Simulation summary

Q: What does PET-OMat-S (machine-learned potential) give for Pt3Te2 in R32, #155 (under biaxial strain of +0.75% in the (11-20) plane)?
A: The energy relative to the unstrained cell is 1.129 meV/atom and the mean in-plane stress, positive in tension is 1.082 GPa.

Task: estimate the SevenNet-l3i5+D3(BJ) (machine-learned potential) result for Rb2MgCdF6 in Fm-3m, #225 (under biaxial strain of -2% in the (001) plane).
Answer: energy relative to the unstrained cell 5.579 meV/atom and mean in-plane stress, positive in tension -3.002 GPa

Task: estimate the PET-OMAD-S (machine-learned potential) result for AgCu in P4/mmm, #123 (-1% axial strain in the [100] direction).
Answer: energy relative to the unstrained cell 0.439 meV/atom and uniaxial stress, positive in tension -1.052 GPa

Task: estimate the PBEsol result for hexagonal diamond elemental silicon (strained +2.25% in shear between [0001] and [1-100]).
Answer: energy relative to the unstrained cell 1.492 meV/atom and shear stress 1.058 GPa

Task: estimate the r2SCAN result for Mg2Ir2Ga3 in C2/m, #12 (+2.4% equibiaxial strain in (001), other strain components zero) (remark: doubtful).
Answer: energy relative to the unstrained cell 11.75 meV/atom

Task: estimate the EAM (force field) result for Co2NiCu2 in C2/m, #12 (+1% axial strain in the [010] direction).
Answer: energy relative to the unstrained cell 0.613 meV/atom and uniaxial stress, positive in tension 1.686 GPa

Q: What does EAM (force field) give for Fe5Co5PtNi in Imm2, #44 (under biaxial strain of -1% in the (001) plane)?
A: The energy relative to the unstrained cell is 1.011 meV/atom and the mean in-plane stress, positive in tension is -1.410 GPa.

Task: estimate the PBEsol result for Zn2TiO4 in P4322 (+0.75% biaxial strain in the (001) plane).
Answer: energy relative to the unstrained cell 0.606 meV/atom and mean in-plane stress, positive in tension 1.359 GPa

Task: estimate the r2SCAN result for Sn4SiCGe4 in P1, #1 (under biaxial strain of -1% in the (001) plane).
Answer: energy relative to the unstrained cell 2.306 meV/atom and mean in-plane stress, positive in tension -1.473 GPa

Task: estimate the SevenNet-0 (machine-learned potential) result for Y2CoPdC in P4/mmm (+2% biaxial strain in the (001) plane, other dimensions held).
Answer: energy relative to the unstrained cell 10.65 meV/atom and mean in-plane stress, positive in tension 4.593 GPa

Task: estimate the MACE-MPA-0 (machine-learned potential) result for Nb6FeBi2 in P-62m, #189 (under biaxial strain of -1.5% in the (11-20) plane).
Answer: energy relative to the unstrained cell 4.881 meV/atom and mean in-plane stress, positive in tension -2.751 GPa

Task: estimate the PET-OMat-S (machine-learned potential) result for Ti2Mo5Co in Pmmm, #47 (+3% axial strain in the [100] direction).
Answer: energy relative to the unstrained cell 9.316 meV/atom and uniaxial stress, positive in tension 6.397 GPa

Task: estimate the r2SCAN result for Hf2MoWO10 in Pm, #6 (under biaxial strain of -0.5% in the (001) plane).
Answer: energy relative to the unstrained cell 0.877 meV/atom and mean in-plane stress, positive in tension -1.889 GPa

Q: What does LDA give for Ca2AuO2Cl in R-3m, #166 (under biaxial strain of +2% in the (0001) plane)?
A: The energy relative to the unstrained cell is 5.835 meV/atom and the mean in-plane stress, positive in tension is 2.597 GPa.

Q: What does SevenNet-l3i5 (machine-learned potential) give for Ca2CuF8 in C2/m, #12 (under biaxial strain of +3% in the (010) plane)?
A: The energy relative to the unstrained cell is 10.10 meV/atom and the mean in-plane stress, positive in tension is 3.744 GPa.

Task: estimate the PET-OMat-S (machine-learned potential) result for L12 Pd3Sn in Pm-3m (-3% biaxial strain in the (001) plane).
Answer: energy relative to the unstrained cell 19.55 meV/atom and mean in-plane stress, positive in tension -6.846 GPa